Computed values

Calculations on a single Ti adatom at a close-packed step of Mo(110) with transition-state theory on PBEsol with r²SCAN+rVV10's prefactor (remark: the same calculation in r2SCAN+rVV10 missed its lab check on barriers) yield a hopping rate per path for step descent at 25 °C of 5.1e-10 s⁻¹, a hopping rate per path for step descent at 100 °C of 1.3e-05 s⁻¹, a hopping rate per path for step descent at 250 °C of 1.4 s⁻¹ and a hopping rate per path for step descent at 400 °C of 880 s⁻¹.
Calculations on a single Ir adatom at a B-type step on Ir(111) with 50% Zn in the edge row, at every other site with transition-state theory on PBEsol with r²SCAN+rVV10's prefactor (remark: the same calculation in r2SCAN+rVV10 missed its lab check on barriers; the adatom is metastable, as it's lower once it enters or rearranges the surface; the added element's arrangement is assumed) yield a hopping rate per path for step descent at 25 °C of 1.4e-08 s⁻¹, a hopping rate per path for step descent at 100 °C of 0.00016 s⁻¹, a hopping rate per path for step descent at 250 °C of 6.4 s⁻¹ and a hopping rate per path for step descent at 400 °C of 2300 s⁻¹.
Calculations on a single Cu adatom at a B-type step on Cu(111) with 50% Co in the edge row, at every other site with transition-state theory on RPBE with PBEsol's prefactor (remark: the same calculation in r2SCAN+rVV10 missed its lab check on barriers; the added element's arrangement is assumed) yield a hopping rate per path for step descent at 25 °C of 1.3e+07 s⁻¹, a hopping rate per path for step descent at 100 °C of 1.4e+08 s⁻¹, a hopping rate per path for step descent at 250 °C of 2.2e+09 s⁻¹ and a hopping rate per path for step descent at 400 °C of 9.9e+09 s⁻¹.
With transition-state theory on RPBE with PBEsol's prefactor, we obtain for a lone Ru adatom at an A step (square microfacet) of Ru(0001), with Cu at every third step-edge site (remark: the same calculation in r2SCAN+rVV10 missed its lab check on barriers; the added element's arrangement is assumed) a hopping rate per path for step descent at 25 °C of 0.0026 s⁻¹, a hopping rate per path for step descent at 100 °C of 2.7 s⁻¹, a hopping rate per path for step descent at 250 °C of 7300 s⁻¹ and a hopping rate per path for step descent at 400 °C of 590000 s⁻¹.
Calculations on a single Rh adatom at a B-type step on Rh(111) with 50% W in the edge row, at every other site with transition-state theory on r²SCAN+rVV10 with PBEsol's prefactor (remark: this method missed its lab check on barriers; the slab's magnetism may be an artefact; the added element's arrangement is assumed) yield a hopping rate per path for step descent at 25 °C of 1.8e+07 s⁻¹, a hopping rate per path for step descent at 100 °C of 1.8e+08 s⁻¹, a hopping rate per path for step descent at 250 °C of 2.6e+09 s⁻¹ and a hopping rate per path for step descent at 400 °C of 1.1e+10 s⁻¹.
Calculations on one Cu adatom at the A step of Al(111), the step with a square microfacet with transition-state theory on PBEsol with r²SCAN+rVV10's prefactor (remark: the same calculation in r2SCAN+rVV10 missed its lab check on barriers) yield a hopping rate per path for step descent at 25 °C of 1e+06 s⁻¹, a hopping rate per path for step descent at 100 °C of 2e+07 s⁻¹, a hopping rate per path for step descent at 250 °C of 6.2e+08 s⁻¹ and a hopping rate per path for step descent at 400 °C of 4.1e+09 s⁻¹.